First-principles data

| Crystal | Case | Functional | Remark | Net s spin on the atom (in its PAW sphere) [electrons] | Net p spin on the atom (in its PAW sphere) [electrons] | Net d spin on the atom (in its PAW sphere) [electrons] |
|---|---|---|---|---|---|---|
| low-density a-InGaZnO4 model with ρ = 5.24 g·cm⁻³ | In atom (neighbours O at 2.06, 2.10, 2.15 and 2.16 Å; nearest metal Zn at 2.91 Å; 1.86 Å from the defect) at an O vacancy with one H 3.8 Å away (charge 0; as H on metal; the missing O was bonded to 1 In and 2 Zn; the metals nearest to the vacant site are Zn at 1.8 Å, In at 1.9 Å, Zn at 2.1 Å, Zn at 2.5 Å and Zn at 3.2 Å) | LAK on r2SCAN geometries | a learned potential made the glass; this form is never the stable one in HSE06 | 0.032 | 0.039 | 0.018 |